DFT results

[r2SCAN+U] MnZnGe2O6 (C2/c, no. 15): single-crystal elastic constant C11 = 138 GPa, single-crystal elastic constant C12 = 61.2 GPa, single-crystal elastic constant C13 = 53.1 GPa, single-crystal elastic constant C22 = 117 GPa, single-crystal elastic constant C23 = 74.2 GPa, single-crystal elastic constant C33 = 213 GPa
[r2SCAN+rVV10] BiLa3Te2 (Cmmm, no. 65): DOS at EF = 0.52 per eV per atom
[r2SCAN+rVV10] C7H7BrOS (P212121, no. 19): C 2p orbital occupancy per atom = 2.9, barycentre of the filled part of the C 2p band referenced to the valence band edge Ev = -4.79 eV, H 1s orbital occupancy per atom = 0.7, barycentre of the filled part of the H 1s band referenced to the valence band edge Ev = -5.74 eV, O 2p orbital occupancy per atom = 4.8, barycentre of the filled part of the O 2p band referenced to the valence band edge Ev = -2.70 eV
[r2SCAN+rVV10] PuIBrCl (Imm2, no. 44): in-plane electron effective mass = 4.2 m₀, density of states effective mass for electrons = 9.0 m₀, 300 K effective density of conduction-band states NC = 6.7e+20 cm^-3, energy difference from the first conduction band to the next with the same spin = 0.01 eV, opposite-spin CB edge relative to the overall CB minimum = 1.67 eV, hole mass = 10 m₀
[r²SCAN] SnZn3Au4Ca2 (P-4m2, no. 115) (remark: metallic, and in good metals electrons carry most of the heat): B/G ratio = 5.85, longitudinal sound velocity = 3.17 km s⁻¹, transverse elastic wave velocity vt = 1.18 km s⁻¹, Debye sound velocity vD = 1.34 km s⁻¹, ΘD = 145 K, minimum lattice thermal conductivity = 0.41 W/m-K
[r2SCAN+rVV10] Tl4SeS2 (Cmcm, no. 63): real permittivity ε′ at 633 nm = 10, absorptive part ε2 of the complex permittivity for 633 nm light = 8.0
[r²SCAN] CaCuF5 (P21/c): average Bader volume per Ca atom = 11.7 Å3, average Bader volume per Cu atom = 7.0 Å3, average Bader volume per F atom = 15.1 Å3
[HSE] Fr2LiDyI6 (Fm-3m) (remark: 4f levels left out): computed band gap Eg = 4.07 eV
[r²SCAN] Pd3Cu4Au (P4/mmm): DOS at EF with SOC = 0.26 per eV per atom
[r²SCAN] VMnGa2 (P4/mmm): real permittivity ε′ at 633 nm = 4.0, absorptive part ε2 of the complex permittivity for 633 nm light = 16
[r²SCAN] CrMo2 (P-3m1, no. 164): wavelength of the dip in R(λ) = 390 nm, reflectance at the dip = 57 %
[r²SCAN] CuPd2Sc4 (R-3m, no. 166): DOS at EF = 0.70 per eV per atom